- RhAl in Pm-3m, Co migration by the vacancy mechanism, on Rh's site, paired with a vacancy of Rh: PBEsol on r2SCAN geometries (remark: the same calculation in r2SCAN missed its lab check; an upper bound) activation energy of diffusion at a fixed vacancy concentration 3.49 eV
- c-Si, nitrogen–tellurium defect pair (N_{i}–Te_{Si}), lowest-energy structure taken separately for each charge: DD-r2SCAN relaxation volume (charge +1, Fermi level at the valence band top) 22.0 Å³, relaxation volume (charge +1, Fermi level at the conduction band bottom) 19.3 Å³, slope of the formation energy with tensile biaxial strain in the (001) plane (charge +1, Fermi level at the valence band top, minimum over orientations) -200 meV/%, slope of the formation energy with tensile biaxial strain in the (001) plane (charge +1, Fermi level at the valence band top, maximum over orientations) -114 meV/%, slope of the formation energy with tensile strain under uniaxial stress along [110] (charge +1, Fermi level at the valence band top, minimum over orientations) -149 meV/%, slope of the formation energy with tensile strain under uniaxial stress along [110] (charge +1, Fermi level at the valence band top, maximum over orientations) -21 meV/%
- amorphous 3:1:1 indium-gallium-zinc oxide, O atom (bonded to 3 In; 2.80 Å from the defect) at an O vacancy with one H 2.7 Å away (charge -1; as H on metal; the missing O was bonded to 4 In; the metals nearest to the vacant site are In at 1.9 Å, In at 2.3 Å, In at 2.6 Å, In at 2.7 Å and In at 2.8 Å): HSE06 on r2SCAN geometries (remark: such values missed their lab check; a learned potential made the glass; it may ionize in a larger cell; metals trap two of the electrons, and in HSE06 such forms are almost never as stable as charge +1) quadrupole coupling C_Q of ¹⁷O 5.90 MHz
- a 5-atom Bi cluster on bare ZrN(100), lowest form found, unreacted with the surface: RPBE (remark: the same calculation in r2SCAN+rVV10 missed its lab check; the program warned about an electronic state; the flat form isn't level) energy to detach one atom as an isolated adatom -0.23 eV
- Si2N2O in Cmc21, Al on Si's site next to B on Si's site, charge -1, spin 1/2, about C1 symmetry, nucleus: Si with 1 O at 1.62 Å and 3 N at 1.70 to 1.77 Å, 1.77 Å from the atom with the most spin: HSE (remark: the isotropic part lacks core polarization) isotropic ²⁹Si hyperfine coupling a 30.8 MHz, axial ²⁹Si hyperfine coupling b (A∥ = a + 2b) 0.37 MHz
- zirconium at the coincidence-lattice interface of rhodium (111) with the oxygen-terminated (0001) face of α-quartz SiO2, one solute per 0.81 nm² of interface, lattice-matched at 13:4 surface cells with a 13.9° twist, mismatch strain of -1.5% and -1.5% taken up by SiO2: GGA-PBEsol (remark: the same calculation in r2SCAN missed its lab check; an idealized interface, with no sites tried inside the SiO2; the fracture surfaces are metastable; the bare oxygen-rich face may have a lower form) Rice-Wang change in the work of separation per solute atom (negative if embrittling) (solute on the Rh fracture surface) 2.71 eV
- dissociation step Al(N(CH3)2)3Cl(ad) → Al(N(CH3)2)3(ad) + Cl(ad) on the Al/Ru-terminated RuAl(110) slab: harmonic transition-state theory on RPBE//rev-vdW-DF2 log10 of the forward rate constant in s⁻¹ (200 °C) 12.4, log10 of the forward rate constant in s⁻¹ (300 °C) 12.6, log10 of the forward rate constant in s⁻¹ (400 °C) 12.7, log10 of the backward rate constant in s⁻¹ (300 °C, per site at unit coverages) 8.0
- the reaction H2O* → OH* + H* on Mo(321) precovered with 6.3 I per nm², 1.11 nm² cell: harmonic transition-state theory on r2SCAN+rVV10//rev-vdW-DF2 (remark: the same calculation in rev-vdW-DF2 missed its lab check on clean surfaces' barriers; any barrier to entering the layer is left out) log10 of the reaction probability per collision from the gas (300 °C, if the layer doesn't block it) -0.1
- TiN in Fm-3m, #225, ordered alloy formed by replacing 1 out of every 8 Ti atoms with Ir, neutral Ti7IrN8 cell of symmetry Fm-3m, in tension along [100], other stresses relaxed: r²SCAN volume change (at 12.5% tensile strain) 6.3 %, volume change (at 15% tensile strain) 8.1 %, volume change (at 17.5% tensile strain) 9.9 %, volume change (at 20% tensile strain) 11.7 %, volume change (at 22.5% tensile strain) 13.4 %, volume change (at 25% tensile strain) 15.2 %
- α-AlF3(01-12) carrying one AlF3 adspecies, ligand transfer F* + Zn(CH3)2 → CH3* + ZnF(CH3), which hands CH3 to the added Al atom (originally bonded to 5 F), 1.92 nm^2 surface supercell: r2SCAN+rVV10 (remark: this method missed its lab check on barriers) activation barrier (from the adsorbed state) 1.44 eV, transition-state energy (relative to the separated reactants) 0.37 eV, reverse barrier (from the adsorbed products) 1.24 eV
- pristine Cu2O(111), surface Cu atom (bonded to O, and to C of the adsorbate; 0.7 Å below the adsorbate-free surface's top heavy atom) beside reacted SiMe3Cl (split into C3H9Si (on Cu and O) and Cl (on Cu)), surface concentration Γ = 0.81 nm⁻²: PBEsol ΔSCF on r2SCAN+rVV10 geometries (remark: its lab check passed, but had no case like this; another termination may be more stable; the surface is metastable, as it has a lower form; includes a rearrangement of the slab; its calibration, in a metal, may not carry over; other products may be lower; less sure for a transition metal in a compound) core-level Cu 2p3/2 binding energy (from the vacuum level of the adsorbate-free surface, calibrated to one measured line) 937.75 eV
- the reaction CHC(CF3)O* → CC(CF3)O* + H* on Rh(100): harmonic transition-state theory on RPBE//rev-vdW-DF2 log10 of the forward rate constant in s⁻¹ (200 °C) 6.2, log10 of the forward rate constant in s⁻¹ (300 °C) 7.5, log10 of the forward rate constant in s⁻¹ (400 °C) 8.4, log10 of the backward rate constant in s⁻¹ (300 °C, per site at unit coverages) 6.9
- gallium zinc oxide (amorphous, 1 Ga per 1 Zn), Zn atom (bonded to 4 O at 1.95 to 2.05 Å) (the lower in coupling of 2 such), melt-quench model no. 5, without defects: HSE06 on r2SCAN geometries (remark: such values missed their lab check; a learned potential made the glass) quadrupole coupling C_Q of ⁶⁷Zn 14.2 MHz
- gas-phase reaction MoCp2 + Si(OH)2(OSiH3)2 → MoH(OSi(OH)(OSiH3)2)Cp2, second reactant: a molecular model of a geminal silanol; surface modeled: silica: ωB97X-D3(BJ) H-O distance (broken bond, in the product) 2.45 Å, H-O Mayer bond order (broken bond, in the product) 0.00, Mo-H distance (new bond in the product) 1.66 Å, Mo-H Mayer bond order (new bond in the product) 0.82, Mo-O distance (new bond in the product) 2.07 Å, Mo-O Mayer bond order (new bond in the product) 0.58
- F⁻-induced Si–C bond scission in Si(OH)3–CH3 (low-k SiCOH cluster model) in aqueous solution, 2 added explicit waters, c(etchant) = 1 mol/L, along the associative path: ωB97M-V/C-PCM//B3LYP-D4 (remark: this method missed its lab check; the change with temperature is unreliable) log10 of the Eyring rate per bond in s⁻¹ (80 °C, 1 mol/L of etchant) -9.3
- 3C-SiC in F-43m, #216, cobalt on the silicon site (Co_{Si}), 3C polytype, charge -1, spin 2, about D2d symmetry, nucleus: C with 3 Si at 1.85 Å and 1 Co at 1.99 Å, 1.99 Å from the atom with the most spin, mean of 4 alike: HSE principal ¹³C hyperfine value (smallest in size) 4.58 MHz, principal ¹³C hyperfine value (middle in size) 5.13 MHz, principal ¹³C hyperfine value (largest in size) 16.9 MHz, core-polarization part of the isotropic ¹³C hyperfine coupling -4.49 MHz
- single iridium adatom on silver (111) subjected to 3% in-plane biaxial compression: GGA-PBEsol (remark: not checked against measurements; functionals disagree on its spin) hopping diffusion barrier in the easiest direction 0.096 eV
- CuAu-type In0.5Ga0.5As, hydrogen–zinc defect pair (H_{i}–Zn_{Ga}), mostly random alloy modeled as a (001) monolayer superlattice of In and Ga, 0 charge state, Cs point symmetry: r²SCAN bond length H-As (at the defect, 64-site cell, one k-point) 1.524 Å, net spin moment 0 μB
- gas-phase dissociative electron attachment e⁻ + SbMe2(NiPr2) → SbMe(NiPr2)⁻ + CH3: ωB97M-V//ωB97X-D3(BJ) (remark: not checked against measurements) thermochemical threshold energy at 0 K 1.47 eV
- HfC in Fm-3m, #225, vacancy-mediated migration of zinc, occupying the Hf lattice site, associated with a missing Hf atom: r²SCAN (remark: this method missed its lab check) activation energy of diffusion at a fixed vacancy concentration 2.82 eV
- zinc-blende ZnSe in F-43m, In on Zn's site next to Li on Zn's site, charge 0, atom: Li with 4 Se at 2.45 to 2.49 Å, part of the defect: r2SCAN ΔSCF (remark: such values missed their lab check, which had only other elements) core-level Li 1s binding-energy shift (relative to Li on Zn's site at charge -1) 0.37 eV, initial-state part of the Li 1s shift (relative to Li on Zn's site at charge -1) 0.37 eV, final-state (screening) part of the Li 1s shift (relative to Li on Zn's site at charge -1) 0.00 eV
- (0001) surface of α-Al2O3, hydroxylated with 15.3 bridging OH per nm², reaction O-H* + O-Ta(NtBu)(NEt2)2* → (O)2Ta(NtBu)(NEt2)* + HNEt2 (later ligand exchange; following O-H* + Ta(NtBu)(NEt2)3 → O-Ta(NtBu)(NEt2)2* + HNEt2; the grafted Ta is bonded to one O and two OH of the surface), slab area 1.37 nm² per cell: r2SCAN+rVV10 (remark: not checked against measurements) reaction energy (to the separated products) 1.91 eV, reaction energy (to the separated products, at the best site found) 0.20 eV, reaction energy (to the adsorbed products, before desorption) 0.03 eV, desorption energy of the gaseous product 1.88 eV
- HfO2/SiO2 on Si(110), O atom (bonded to 1 Si at 1.59 Å and 1 Hf at 1.97 Å with an angle of 129°; 3.0 Å from the defect's centre; 0.3 Å into the amorphous SiO2 from the SiO2/HfO2 interface nearest the channel's upper face) at an O vacancy (charge 0; 0.9 Å into the amorphous HfO2 from the SiO2/HfO2 interface nearest the channel's upper face) in a stack: PBEsol ΔSCF on HSE06 geometries (remark: atoms' shifts narrowly missed their lab check; one small model of the interface) core-level O 1s binding-energy shift (relative to the mean line inside the amorphous SiO2 on the channel's upper face without the defect) -1.43 eV, initial-state part of the O 1s shift (relative to the mean line inside the amorphous SiO2 on the channel's upper face without the defect) -0.84 eV, final-state (screening) part of the O 1s shift (relative to the mean line inside the amorphous SiO2 on the channel's upper face without the defect) -0.59 eV
- pristine GaN(10-10), surface N atom (bonded to 3 Ga, and to Al of the adsorbate; 0.1 Å above the adsorbate-free surface's top heavy atom; one of 2 alike) beside reacted AlMe3 (split into CH3Al (on Ga and N) and 2 × CH3 (on Ga)), surface concentration Γ = 1.01 nm⁻²: r2SCAN+rVV10 (remark: other products may be lower) shortest bond length N-Ga 1.95 Å, longest bond length N-Ga 2.03 Å, bond length N-Al (to the adsorbate) 1.88 Å
- clean W(110), band of the W-O stretch of O bonded to Mo and three W (mixed with the Mo-O stretch of O bonded to Mo and three W; the highest in wavenumber of 3 such; one mode per cell) at the reacting site after the step MoO2Cl* → MoO2* + Cl* (earlier: MoO2Cl2 dissociates at its bond to Cl), supercell cross-section 1.1 nm²: rev-vdW-DF2 (remark: not checked against measurements; other bonds also changed, which the equation doesn't show; the product may have lower forms) infrared intensity (per cell, field normal to the surface) 1.2 km/mol
- ferroelectric HfO2 (space group Pca2_1) with lanthanum on 12.5% of the cation sites filling contiguous a-normal cation layers in succession and compensated by vacancies on 3.12% of the oxygen sites, polar–spacer layer exchange pathway, uniform ferroelectric switching in a Hf28La4O62 supercell at zero stress: r2SCAN+rVV10 (remark: this method missed its lab check; real films switch at far lower fields) intrinsic coercive field from the path's steepest slope (forward) 11.4 MV/cm, intrinsic coercive field from the path's steepest slope (backward) 8.6 MV/cm
- ZnTe (space group F-43m) doped with 5.6×10²⁰ cm⁻³ P occupying 3.12% of the Te sublattice, neutral dopants in a periodic supercell, lattice constants fixed at the undoped r2SCAN+rVV10 values, without SOC: TASK on r2SCAN geometries (remark: not checked against measurements) band velocity relative to the undoped band's (corrected for the array's band folding, at the Fermi surface) 0.98, spectral weight kept by the unfolded band (at the Fermi surface) 97 %, share of the band on P (at the Fermi surface) 3.3 %, share of the band on the replaced atom before doping (at the Fermi surface) 2.6 %
- GaAs (111)B (clean, 2x2 reconstruction), neutral S atom on As's site, periodic surface cell, 1.66 nm²: RPBE//r2SCAN+rVV10 (remark: r2SCAN+rVV10 missed its lab check) segregation energy from the fifth atomic layer to the top atomic layer (a threefold site) (negative if favourable) -0.47 eV
- dissociation of adsorbed SiH3CH3 into adsorbed SiH2CH3 and adsorbed H on the Si-terminated (011) surface of IrSi (b < a < c setting) precovered with 5.1 F per nm², cell cross-section 1.57 nm^2: harmonic transition-state theory on RPBE//rev-vdW-DF2 log10 of the backward rate constant in s⁻¹ (300 °C, per site at unit coverages) -0.2
- single Au atom adsorbed at the B step edge (triangular microfacet) of Os(0001): transition-state theory on r2SCAN+rVV10 (remark: this method missed its lab check on barriers; only a scale, as the barrier is under 3 kT) rate per path of hopping on the terrace (400 °C) 8.3e+10 s⁻¹
- α-cristobalite SiO2(101) slab with 4.9 single Si–OH groups per square nanometer of surface, reaction O-H* + BH3 → O-BH2* + H2 (first ligand exchange), slab area 1.63 nm² per cell: transition-state theory on HSE06-D3(BJ)//r2SCAN+rVV10 with a ωB97M-V cluster correction (remark: r2SCAN+rVV10 missed its lab check on barriers) log10 of the rate of crossing the barrier in s⁻¹ (from the gas at 1 Torr, per free site, 100 °C) -1.8, log10 of the rate of crossing the barrier in s⁻¹ (from the gas at 1 Torr, per free site, 200 °C) -1.2, log10 of the rate of crossing the barrier in s⁻¹ (from the gas at 1 Torr, per free site, 300 °C) -0.9, log10 of the rate of crossing the barrier in s⁻¹ (from the gas at 1 Torr, per free site, 400 °C) -0.6, log10 of the rate constant of crossing the barrier in s⁻¹ (from the adsorbed state, 100 °C) -1.1, log10 of the rate constant of crossing the barrier in s⁻¹ (from the adsorbed state, 200 °C) 1.6
- the transition state of the gas-phase ligand exchange Sc(Me-amd)3 + BH3 → ScH(Me-amd)2 + BH2N(C(CH3)(NCH3))(CH3), singlet path, step 1 of 2; Me-amd: N,N'-dimethylacetamidinate: ωB97X-D3(BJ) magnitude of the imaginary frequency 67 cm-1, total Hirshfeld charge on the first reactant's atoms 0.04 e